formula, space group, system, method, remark, result, experiment
Cd2Mn3Te5, Cm, "Cr substituting for Mn (site 3 of 3), 1 in 9", r2SCAN+rVV10, not the ground state, net spin moment of the cell 44 μB; largest spin moment on one atom 4.440 μB, -
MgCd2Se3, P3m1, "Cl substitutional on Se (ClSe) (site 2 of 6), sublattice concentration 1/18", PBE, -, calculated gap between filled and empty levels 0.000 eV, -
(110)-oriented indium antimonide surface, -, film 4.7 angstroms in thickness, LDA, -, electron affinity 4.08 eV, "electron affinity = 4.59 eV (single crystal, (110) face, photoelectric threshold minus gap)"
zirconium disulfide, P63mc, "nanosheet, 3-layer", LDA, -, calculated band gap 0.84 eV, "bulk ZrS2 (1T, P-3m1): band gap = 1.68 eV"
(100)-oriented InGaAlAs3 surface, Imm2, film 10.3 angstroms in thickness, PBEsol, -, mean distance to the nearest neighbour 2.480 Å; distance between the film's outermost nuclei 8.891 Å; shortest distance between two atoms 2.415 Å, -
(100)-oriented SnBi surface, I-4m2, film 9.3 angstroms in thickness, PBEsol, -, work function 4.20 eV, -
BaCu, P63/mmc, -, PBE+D3(BJ), -, calculated band gap 0.00 eV, -
SbGaSe2Te, R3m, "nanosheet, 1-layer", PBE, doubtful, ionization energy 4.38 eV, -